DFT results

When a neutral cobalt-on-molybdenum antisite defect (CoMo) (site 1 of 2) in MoRuRhCo (No. 6) (32-atom cell, from the pure elements) is calculated with HSE06 (remark: doubtful: it includes the strain energy of another functional's geometry), the defect formation enthalpy ΔH$_{f}$ is -5.42 eV.
When the neutral antimony vacancy (VSb) (next to 2 Al and 2 Ga) in Ga$_{2}$AlSb$_{3}$ (No. 8) (36-atom cell, from the pure elements) is calculated with AM05 (remark: doubtful: it includes the strain energy of another functional's geometry), the defect formation enthalpy ΔH$_{f}$ is 2.92 eV.
We ran OFR2 on the neutral silver vacancy (VAg) (site 2 of 9) in Ag$_{9}$Cu$_{3}$Sn$_{4}$ (No. 6) (32-atom cell, from the pure elements) (remark: doubtful: it includes the strain energy of another functional's geometry) and found that its defect formation enthalpy ΔH$_{f}$ is 0.47 eV.
When a neutral Si vacancy (site 4 of 4) in Ge3Si7 (I-4m2) (50-atom cell, Si-rich) is calculated with PBEsol, the defect formation enthalpy ΔH$_{f}$ is 2.56 eV.
When the neutral uranium vacancy (VU) in USeTe (No. 62) (24-atom cell, from the pure elements) is calculated with PBEsol, the defect formation enthalpy ΔH$_{f}$ is 2.29 eV.
When the neutral gallium vacancy (VGa) (site 1 of 4) in Y$_{2}$AgGa$_{9}$ (No. 123) (24-atom cell, from the pure elements) is calculated with PBEsol, the defect formation enthalpy ΔH$_{f}$ is 0.51 eV.
We ran BLYP on a neutral boron interstitial defect (B$_\text{i}$) in PdCuSn$_{4}$ (No. 69) (24-atom cell, from the pure elements) (remark: doubtful: it includes the strain energy of another functional's geometry) and found that its defect formation enthalpy ΔH$_{f}$ is 2.86 eV.
We ran PBEsol on a neutral Te interstitial in SnTe2 (P-3m1) (27-atom cell, Te-rich) (remark: doubtful: the cell, or its vacuum, may be too small for this result) and found that its defect formation enthalpy ΔH$_{f}$ is 1.79 eV.
We ran HSE06+D3(BJ) on a neutral Te vacancy (next to 1 In) in BiInTe3 (P-1) (30-atom cell, from the pure elements) (remark: doubtful: it includes the strain energy of another functional's geometry) and found that its defect formation enthalpy ΔH$_{f}$ is 1.07 eV.
When the neutral iridium vacancy (VIr) in IrCo$_{2}$Ni (No. 119) (32-atom cell, from the pure elements) is calculated with MS-B86bl (remark: doubtful: it includes the strain energy of another functional's geometry), the defect formation enthalpy ΔH$_{f}$ is 2.08 eV.
When the neutral magnesium vacancy (VMg) (site 2 of 2) in Mg$_{2}$Cd$_{4}$HgSe$_{7}$ (No. 160) (42-atom cell, from the pure elements) is calculated with PBEsol, the defect formation enthalpy ΔH$_{f}$ is 4.99 eV.
We ran rVV10 on a neutral hydrogen interstitial defect (H$_\text{i}$) in chromic iodide (No. 162) (24-atom cell, Cr-rich) and found that its defect formation enthalpy ΔH$_{f}$ is 1.21 eV.
When the neutral niobium vacancy (VNb) (site 1 of 2) in ZrNb$_{2}$N$_{3}$ (No. 155) (48-atom cell, from the pure elements) is calculated with r²SCAN+SOC (remark: doubtful: it includes the strain energy of another functional's geometry), the defect formation enthalpy ΔH$_{f}$ is 3.40 eV.
We ran MACE-MPA-0 (machine-learned potential) on a neutral Mg vacancy in Mg4AlNbO8 (F-43m) (56-atom cell, from the pure elements) and found that its defect formation enthalpy ΔH$_{f}$ is 7.00 eV.
When the neutral titanium self-interstitial (Ti$_\text{i}$) in Ti$_{6}$Sn$_{2}$O (No. 225) (36-atom cell, from the pure elements) is calculated with HSE06 (remark: doubtful: it includes the strain energy of another functional's geometry), the defect formation enthalpy ΔH$_{f}$ is 3.66 eV.
When a neutral Au-on-Pt antisite (site 3 of 4) in Rh2Pt9Au (P4/mmm) (24-atom cell, from the pure elements) is calculated with MACE-MPA-0 (machine-learned potential), the defect formation enthalpy ΔH$_{f}$ is 0.40 eV.